{"formula": "(001)-oriented silicon with a chemisorbed hydrogen adlayer (2×1 reconstruction)", "case": "reaction SiH3CH3(g) + H* → SiH2CH3* + H2(g) (exchange with a surface group; the two bonds swap partners) at a surface Ge atom next to Ge, simulation box cross-sectional area: 2.36 nm2", "xc": "r²SCAN+rVV10", "change in the cell's outward dipole (at the transition state, from the surface before the step) [e Å]": 0.62, "Hirshfeld charge of the reacting Ge atom (at the transition state) [e]": -0.07, "Hirshfeld charge of the reacting Si atom (at the transition state) [e]": 0.38, "change in the cell's outward dipole (after the step, with any gaseous product gone, from the surface before the step) [e Å]": 0.18}
{"formula": "the gas-phase reaction PCl3 + NH3 → PCl2(NH2) + HCl", "xc": "CCSD(T)//PBE0-D3(BJ)", "remark": "not checked against measurements; the barrier from the reactants' complex may be much higher", "activation enthalpy at 298 K (one step, from separated reactants) [kJ/mol]": 41.6}